Formula  Space group  Functional  Result
AlBiCaO$_{4}$  C2/m  HSE06+BSE  E$_{B}$ of the lowest-lying direct exciton 0.636 eV; optical gap (lowest bright exciton) 4.398 eV; BSE refractive index at 589 nm 2.042
Ni$_{4}$MoReTi$_{6}$  I4/mmm  r²SCAN  formation energy -0.36 eV/atom